## I⁻ production by DEA to gas-phase SiFBrI$_2$ with SiFBrI as the neutral fragment
PBE0-D3(BJ)//ωB97X-D3(BJ) results
remark: not checked against measurements
thermochemical reaction threshold ΔE(0 K): 0.04 eV